monoclinic SrCa3Hf4O12 (space group Pm, monoclinic), P_O (site 4 of 8), sublattice concentration 1/24 / PBEsol / computed largest Eg near the Fermi energy: 2.337 eV / computed occupied-unoccupied gap: 0.504 eV
trigonal In3Ga5Se4S4 (space group P3m1, trigonal), Te_Se (site 2 of 4), sublattice concentration 1/12 / r²SCAN+D3(BJ) (remark: doubtful) / unit-cell parameter c: 32.55 Å
triclinic ordered Hf0.5Ti0.5Te3 (space group P1, triclinic) / HSE06+D3(BJ) / computed bandgap: 0.00 eV
rhombohedral Hf6SnC (space group R-3, rhombohedral) / PBEsol / formation energy: -0.36 eV/atom
Y6As2PTe3 (space group P-1), neutral P interstitial, 36-atom cell, from the pure elements / PBEsol / energy of formation: 1.72 eV
monoclinic ZnBF5 (space group C2/c, monoclinic), Ga_Zn, sublattice concentration 1/4 / PET-OMat-S+D3(BJ) (machine-learned potential) / ΔE_sub: 1.25 eV
BaSrSnO4 (space group Cmcm) / r²SCAN-L (remark: doubtful: it includes the strain energy of another functional's geometry) / formation energy: -2.55 eV/atom
orthorhombic Nb5Ir7 (space group Pmm2, orthorhombic), V_Nb[0] (site 1 of 3), supercell of 24 atoms / r2SCAN / mean radial shift ⟨Δr⟩ of the defect's first neighbours (negative if inward): -0.050 Å / largest displacement magnitude among host-lattice atoms: 0.332 Å
monoclinic BaHg2AlGe (space group C2, monoclinic) / r2SCAN / mean atomic volume: 25.5 Å3/atom
hexagonal Y3CuAl5 (space group P-62m, hexagonal), (10-10) surface plane, d_slab = 12.0 Å / r²SCAN+D3(BJ)-ATM / specific surface energy: 1.51 J/m²
tetragonal ScHf2Si2 (space group P4/mbm, tetragonal), (1 0 0) surface plane, d_slab = 3.5 Å / r2SCAN / specific surface energy: 2.27 J/m²
Sn2GeTeSe3 (space group Cm) / LDA / mean atomic volume: 25.7 Å3/atom
Sc2In3Ga3N8 (space group P3m1), neutral In vacancy (site 3 of 3), 48-atom cell, from the pure elements / PBEsol / energy of formation: 6.56 eV
BaAu2GaSi (space group P4/nmm), (100) surface, 9.1 Å film / WC (remark: doubtful: it includes the strain energy of another functional's geometry) / specific surface energy: 0.85 J/m²
rhombohedral Sc2NO (space group R-3m, rhombohedral), B_i[0], 28-atom cell, μi = μi(pure element) / PBEsol / energy of formation: 4.00 eV
tetragonal CaNi2Ga2 (space group I4/mmm, tetragonal), V_Ni[0], 25-atom cell, μi = μi(pure element) / BEEF-vdW (remark: doubtful: it includes the strain energy of another functional's geometry) / energy of formation: 0.80 eV